Calculated properties

| Formula | System | Functional | Remark | ΔE$_{ads}$, reactive, from the gas phase (exothermic < 0) [eV] |
|---|---|---|---|---|
| OH adsorbed on amorphous Al2O3 with 7.2 OH per nm² | coverage 0.90 per nm², reacted: OH2 (with H from the surface, on Al) | RPBE-D3//r2SCAN+rVV10 | not checked against measurements; one small patch, and a learned potential made the glass; the surface is metastable, as it has a lower form; other products may be lower | -1.42 |
| InMe3 adsorbed on bare β-Si3N4(0001) | coverage 0.67 per nm², reacted: split into In (on N) and 3 × CH3 (on Si), 3 In-C bonds opened | HSE06-D3//r2SCAN+rVV10 | not checked against measurements; the surface is metastable, as it has a lower form; other products may be lower | -7.66 |
| SiMe3Cl adsorbed on fluorinated monoclinic HfO2(001), with 7.6 bridging F per nm² | coverage 0.95 per nm², reacted: split into SiC3H9 (on O) and Cl (on Hf), 1 Si-Cl bond opened | rev-vdW-DF2//r2SCAN+rVV10 | not checked against measurements; one of several forms of this termination; the surface is metastable, as it has a lower form; other products may be lower | -1.11 |
| SiH$_{2}$Cl$_{2}$ on pristine rutile-type TiO$_{2}$(110) | coverage 0.87 per nm², reacted: split into SiHCl2 (on O and Ti) and H (on O), 1 Si-H bond opened | r2SCAN+rVV10 | not checked against measurements; electrons probably enter the slab's conduction band, so it's sensitive to the cell and method; depends on the slab's thickness; other products may be lower | -1.82 |
| adsorbed F$_{2}$ on bare Pt(111) | coverage 0.94 per nm², reacted: split into 2 × F (on Pt), 1 F-F bond opened | vdW-DF2 | the same calculation in r2SCAN+rVV10 missed its lab check | -3.98 |
| SO2 adsorbed on Si(100)-(2×1), with one Cl on each dimer atom | coverage 0.85 per nm², reacted: 1 of its O on 1 Si, its S on 1 Si, inserted into a surface bond, and in the surface 1 Si-Si bond opened | rev-vdW-DF2//r2SCAN+rVV10 | not checked against measurements; other products may be lower | -0.14 |
| HCl/InP(110) adsorption system with a bare substrate | coverage 0.68 per nm², reacted: split into Cl (on In) and H (on P), 1 Cl-H bond opened | HSE06-D3//r2SCAN+rVV10 | the same calculation in r2SCAN+rVV10 missed its lab check; other products may be lower | -1.40 |
| adsorbed W(CO)$_{6}$ on bare Ir(111) | coverage 0.98 per nm², reacted: split into WC4O4 (on Ir) and 2 × CO (on Ir), 2 W-C bonds opened | vdW-DF2 | the same calculation in r2SCAN+rVV10 missed its lab check; other products may be lower | -2.59 |
| trisilylamine adsorbed on bare β-Ga2O3(010) | coverage 0.73 per nm², reacted: split into Si3NH8 (on Ga and O) and H (on Ga), 1 Si-H bond opened | RPBE-D3//r2SCAN+rVV10 | not checked against measurements; the surface is metastable, as it has a lower form; other products may be lower | -2.94 |
| Si$_{2}$Cl$_{6}$ on the bare CoSi$_{2}$(111) surface, terminated by a complete Si-Co-Si trilayer | coverage 0.91 per nm², reacted: split into Si2Cl5 (on Co) and Cl (on Co and Si), 1 Si-Cl bond opened | r2SCAN+rVV10 | not checked against measurements; other products may be lower | -1.59 |
| CF$_{2}$ on clean monoclinic ZrO$_{2}$($\bar{1}$11) | coverage 0.75 per nm², reacted: split into CF (on O and Zr) and F (on Zr), 1 C-F bond opened | rev-vdW-DF2//r2SCAN+rVV10 | not checked against measurements; other products may be lower | -3.05 |
| AlCl3/Ru(0001), clean surface | coverage 0.99 per nm², reacted: split into AlCl2 (on Ru) and Cl (on Ru), 1 Al-Cl bond opened | vdW-DF2 | the same calculation in r2SCAN+rVV10 missed its lab check; counts from the monomer, though the vapour can be largely dimers; other products may be lower | -1.66 |
| XeF2 adsorbed on Ge(100)-(2×1), with one Cl on each dimer atom | coverage 0.78 per nm², reacted: split into Xe (unbound) and 2 × F (on Ge), 2 Xe-F bonds opened | RPBE-D3//r2SCAN+rVV10 | not checked against measurements; other products may be lower | -4.49 |
| adsorbed SF$_{4}$ on the clean (001) surface of C54-TiSi$_{2}$ | coverage 0.64 per nm², reacted: split into S (on Si and Ti), 3 × F (on Ti) and F (on Si and Ti), 4 S-F bonds opened | optB88-vdW | not checked against measurements; the thin slab distorts; the surface is metastable, as it has a lower form | -12.19 |
| dried amorphous SiO$_{2}$ with strained, exposed Si sites, 1.4 free OH/nm² and adsorbed ZrCl$_{4}$ | coverage 0.69 per nm², reacted: split into ZrCl3 (on O) and Cl (on Si), 1 Zr-Cl bond opened | HSE06-D3//r2SCAN+rVV10 | the same calculation in r2SCAN+rVV10 missed its lab check; one small patch, and a learned potential made the glass; the surface is metastable, as it has a lower form; other products may be lower | -3.22 |
| MgCp2 adsorbed on bare Co(0001) | coverage 1.19 per nm², reacted: split into MgC5H5 (on Co) and C5H5 (on Co), 5 Mg-C bonds opened | vdW-DF2 | the same calculation in r2SCAN+rVV10 missed its lab check; other products may be lower | -1.18 |
| adsorbed HF on bare Ta(110) | coverage 0.81 per nm², reacted: split into F (on Ta) and H (on Ta), 1 F-H bond opened | RPBE | the same calculation in r2SCAN+rVV10 missed its lab check; other products may be lower | -2.47 |
| GaMe3 adsorbed on bare NiSi(010), in the setting Pnma, whose b is the shortest axis | coverage 0.89 per nm², reacted: split into GaCH3 (on Ni and Si) and 2 × CH3 (on Si), 2 Ga-C bonds opened | rev-vdW-DF2 | not checked against measurements; the thin slab distorts; the surface is metastable, as it has a lower form; other products may be lower | -2.54 |
| InCl$_{3}$/RuAl(110) adsorption system with a bare substrate | coverage 1.00 per nm², reacted: split into InCl (on Ru) and 2 × Cl (on Al and Ru), 2 In-Cl bonds opened | r2SCAN+rVV10 | this method missed its lab check; counts from the monomer, though the vapour can be largely dimers | -4.35 |
| Mo(NMe2)4 adsorbed on TiN(111), with a full layer of O in the places of the next N, and H on one O in three | coverage 1.08 per nm², reacted: MoC8H27N4 (with H3 from the surface, on O) | rev-vdW-DF2 | not checked against measurements; an idealized termination; other products may be lower | -1.86 |
| hexafluoroacetylacetone (enol) adsorbed on AlN(0001), with NH2 on three in four of the top Al atoms and NH3 on the rest | coverage 1.00 per nm², reacted: split into C5HO2F6 (unbound) and H (on N), 1 O-H bond opened | r2SCAN+rVV10 | not checked against measurements; the slab has an unscreened polarization field; other products may be lower | -1.40 |
| SiMe3Cl adsorbed on bare hexagonal La2O3(0001) | coverage 0.83 per nm², reacted: split into SiC3H9 (on O) and Cl (on La), 1 Si-Cl bond opened | RPBE-D3//r2SCAN+rVV10 | not checked against measurements; other products may be lower | -1.76 |
| SiH$_{4}$ on pristine WC(0001) with an outermost W layer | coverage 1.14 per nm², reacted: split into SiH3 (on W) and H (on W), 1 Si-H bond opened | r2SCAN+rVV10 | this method missed its lab check; other products may be lower | -3.71 |
| MoOCl$_{4}$/NiAl(110) adsorption system with a bare substrate | coverage 1.08 per nm², reacted: split into MoOCl3 (on Al and Ni) and Cl (on Al and Ni), 1 Mo-Cl bond opened | rev-vdW-DF2 | the same calculation in r2SCAN+rVV10 missed its lab check; other products may be lower | -3.20 |
| adsorbed SiHCl$_{3}$ on hydroxylated bixbyite-type Y$_{2}$O$_{3}$(111), 3.1 bridging OH/nm² | coverage 0.52 per nm², reacted: split into SiHCl2 (on O) and Cl (on Y), 1 Si-Cl bond opened | RPBE-D3//r2SCAN+rVV10 | not checked against measurements; other products may be lower | -2.95 |
| adsorbed SiCl$_{4}$ on bare Ag(111) | coverage 0.87 per nm², reacted: split into SiCl3 (on Ag) and Cl (on Ag), 1 Si-Cl bond opened | rev-vdW-DF2 | the same calculation in r2SCAN+rVV10 missed its lab check; other products may be lower | -0.51 |
| Al(NMe2)3 adsorbed on Si0.5Ge0.5(100)-(2×1), with one H on each dimer atom | coverage 0.82 per nm², reacted: 1 of its N on 1 Si, its Al on 1 Ge, inserted into a surface bond, and in the surface 1 Ge-Si bond opened | rev-vdW-DF2//r2SCAN+rVV10 | not checked against measurements; one random arrangement of the alloy; counts from the monomer, though the vapour can be largely dimers; other products may be lower | -0.86 |
| SiF$_{4}$ on bare θ-TaN(0001) with an Ta outermost layer | coverage 1.12 per nm², reacted: split into SiF3 (on Ta) and F (on Ta), 1 Si-F bond opened | r2SCAN+rVV10 | this method missed its lab check; the surface is metastable, as it has a lower form; other products may be lower | -2.46 |
| AlCl3 on a (2×1)-O overlayer at threefold hollows on Mo(110), θ_O = 1/2 ML | coverage 0.89 per nm², reacted: split into AlCl2 (on O) and Cl (on Mo), 1 Al-Cl bond opened | rev-vdW-DF2 | not checked against measurements; counts from the monomer, though the vapour can be largely dimers; other products may be lower | -2.60 |
| atomic O adsorbed on GaN(0001), with H on three in four of the top Ga atoms | coverage 0.95 per nm², reacted: OH (with H from the surface, on Ga) | r2SCAN+rVV10 | not checked against measurements; the slab has an unscreened polarization field; other products may be lower | -5.77 |
| HCl/(2×1)-O/W(110) with half a monolayer of threefold-site O | coverage 0.88 per nm², reacted: split into Cl (on W) and H (on W), 1 Cl-H bond opened | rev-vdW-DF2 | not checked against measurements; other products may be lower | -1.97 |
| adsorbed HO$_{2}$ on bare Cu(111) | coverage 1.14 per nm², reacted: split into OH (on Cu) and O (on Cu), 1 O-O bond opened | RPBE | the same calculation in r2SCAN+rVV10 missed its lab check; other products may be lower | -3.52 |